Simulation summary

PET-MAD-S 1.6+D3(BJ) (machine-learned potential) gives PbSnSb<sub>2</sub> (space group R3m, #160) a cell volume per atom of 40.3 Å3/atom.
LDA gives sulvanite-type Cu3TaSe4 (space group P-43m) a hole effective mass (harmonic mean over directions) of 0.549 mₑ.